Computed values

ZnInGaTe₄ (I-4, no. 82) was studied in r2SCAN+rVV10 (remark: doubtful: it includes the strain energy of another functional's geometry), where its enthalpy of mixing ΔH_mix from the I-4 end members ZnIn₂Te₄ and ZnGa₂Te₄ equals 2.857 meV/atom.